Calculated properties

Calculations on SnHgSTe (space group C2/m) with SevenNet-l3i5 (machine-learned potential) yield a lowest optical phonon at the zone centre (negative if imaginary) of -65.50 cm⁻¹.

Calculations on Nb2Ta (space group Cmcm) with HSE06 yield a formation energy of 0.00 eV/atom.

With optB88-vdW, we obtain for Sn4CdSeTe4 (space group I4mm) a density of states within about 0.2 eV of the Fermi level of 0.086 states/eV per atom.

Calculations on NiIn2 (space group I4/mcm) with PET-OMat-S (machine-learned potential) (remark: without LO-TO splitting) yield a highest zone-center phonon of 193 cm-1.